DFT results

compound	symmetry	method	remark	result
Al4 Mo3 Si2	C2	DFT (r2SCAN)	-	atomic volume 14.5 Å³ per atom
Cu1 La2 Rh2	C2/c	DFT (r2SCAN)	-	average interband ε₂ between 800 and 2500 nm 32
Ir1 O5 Y1	C2/c	DFT (r2SCAN)	-	bare intraband plasma frequency ħω_p 1.38 eV; smallest principal Drude plasma energy ħω_p 1.14 eV; lowest-energy plasmon 8.75 eV; absorptance averaged over the solar spectrum in the opaque limit 70 %; visible light transmittance of a 10 nm film 44 %; hyperbolic spectral bandwidth Δ(ħω) 0.58 eV
Co1 Mo2 O10 Sb2	C2/c	r²SCAN+U	-	effective hole mass along a direction tilted 13° from the normal to the a–b plane 2.0 m_0; hole eff. mass (b direction) 4.2 m_0; effective mass of holes at 13° to the a-axis 5.5 m_0
PdN2O2	R-3m	r²SCAN+rVV10	-	mean Bader effective charge Q$_{B}$ of Pd 1.49 e; mean Bader effective charge Q$_{B}$ of N 0.00 e; mean Bader effective charge Q$_{B}$ of O -0.74 e
LaScSn	P4/nmm	DFT (r2SCAN)	-	electron occupation of the 5d subshell per lanthanum atom 2.1; centre of gravity of the occupied La 5d states with respect to the Fermi energy -1.71 eV; electron occupation of the 4f subshell per lanthanum atom 0.1; centre of gravity of the occupied La 4f states with respect to the Fermi energy -1.35 eV; electron occupation of the 3d subshell per scandium atom 1.8; centre of gravity of the occupied Sc 3d states with respect to the Fermi energy -1.43 eV
Mn1 O6 Pa1 Sr2	I4/mmm	r²SCAN+U	-	magnetization M 0.00 μ_B/atom
Pd3 Te2	P2$_{1}$/m	DFT (r2SCAN)	-	atomic volume 21.5 Å³ per atom
Cr1 Ra1 S3	P6$_{3}$/mmc	DFT (r2SCAN)	-	calculated energy gap 0.00 eV
Cu2 Dy1 Ge2	I4/mmm	DFT (r2SCAN)	-	enthalpy of formation -0.56 eV/atom
SrCa2Au3	Cmmm	DFT (r2SCAN)	-	real part ε$_{1}$ of the complex permittivity for 633 nm light -4.5; imaginary relative permittivity (2nk) at 633 nm 3.9
Al1 Hf1 Rh2	I4/mmm	DFT (r2SCAN)	-	absorption cross section per unit volume of a small sphere in water from 400 to 700 nm 16 μm²/μm³; absorption cross section per unit volume of a small sphere in water from 700 to 1350 nm 3.5 μm²/μm³
Ir1 Ta1 Ti1 W1	F$\bar{4}$3m	DFT (r2SCAN)	-	real part ε$_{1}$ of the complex permittivity for 633 nm light 9.4; imaginary relative permittivity (2nk) at 633 nm 55
Al1 La4 Li1 O8	Cmmm	hybrid DFT (HSE06)	-	calculated energy gap 3.71 eV
CaOsO3	Pnma	DFT (r2SCAN)	-	bulk elastic modulus 199 GPa
MnRu3	P63/mmc	DFT (r2SCAN)	-	absorptive part of the interband relative permittivity at 3 eV 33; absorptive part of the interband relative permittivity at 5 eV 8.2
F11 Ni6 O1	Cm	r²SCAN+U	-	distance between the nearest nickel and oxygen atoms 1.92 angstrom; distance between the nearest nickel and fluorine atoms 1.98 angstrom
La4 Pt1 Ru1	C2/c	DFT (r2SCAN)	-	electron occupation of the 5d subshell per platinum atom 8.8; centre of gravity of the occupied Pt 5d states with respect to the Fermi energy -3.83 eV
LiCmOSe	P4/nmm	DFT (r2SCAN)	-	abs(C$_{Q}$) for O 0.211 MHz; highest NQR transition frequency for O 0.063 MHz; electric field gradient V$_{zz}$ at Se -1.12 ×10²¹ V/m²; (V$_{xx}$ − V$_{yy}$)/V$_{zz}$ at the Se site 0.00
Gd$_{3}$Fe$_{5}$O$_{12}$ garnet	-	r²SCAN+U	-	depth of the other spin channel's band edge below the valence band maximum 0.03 eV; energy separation between the spin-up and spin-down conduction band minima 0.71 eV
Mn2 O10 P3	P$\bar{1}$	r²SCAN+U	-	stiffness matrix element C$_{45}$ 13.3 GPa; stiffness matrix element C$_{46}$ 1.4 GPa; stiffness matrix element C$_{56}$ -4.6 GPa
Cu1 Pt1 Sc1 Zn1	F$\bar{4}$3m	DFT (r2SCAN)	metallic, and in good metals electrons carry most of the heat	B/G 4.48; longitudinal wave speed c$_{L}$ 4.21 km s⁻¹; transverse acoustic velocity 1.75 km s⁻¹; Debye velocity 1.98 km s⁻¹; characteristic Debye temperature Θ 237 K; minimum lattice thermal conductivity 0.70 W/m·K
Cs2 Hg1 Pb1	Cmcm	r²SCAN shifted to the HSE06 gap+SOC	-	long-wavelength index of refraction 3.43; high-frequency dielectric constant 11.8; refractive index at 589 nm 2.69; long-wavelength refractive-index anisotropy 0.889; optical anisotropy Δn (589 nm) 0.743; direct optical absorption onset E$_{onset}$ at 1 μm⁻¹ 0.85 eV
F4 V1	Pmna	r²SCAN+U+rVV10	-	stiffness matrix element C$_{11}$ 147 GPa; stiffness matrix element C$_{12}$ -1.4 GPa; stiffness matrix element C$_{13}$ 58.6 GPa; stiffness matrix element C$_{22}$ 33.2 GPa; stiffness matrix element C$_{23}$ -8.3 GPa; stiffness matrix element C$_{33}$ 78.8 GPa